Computed values

CNNb4Si2 (P-3m1) / r2SCAN meta-GGA / atomic volume: 13.8 Å³ per atom